Crystal & Symmetry & Case & Functional & Remark & Spin population summed over all Hf atoms [electrons] & Spin population summed over all O atoms [electrons] & Spin population summed over all S atoms [electrons] \\
\hline
monoclinic HfO2 & P21/c & S-on-O substitution (S_O), S = 1/2 center of charge +1 and roughly C1 symmetry, on the O site coordinated by 3 Hf at 2.08 Å on average & DD-PBE0 on HSE06 geometries & this charge is never the stable one & 0.02 & 0.43 & 0.54 \\